Computed values

With HSE06, we obtain for Ba2CaB2Se5S (space group P1) an energy relative to the composition-weighted average of Ba2CaB2S6 and Ba2CaB2Se6 in their C2/m forms of 1.502 meV atom⁻¹.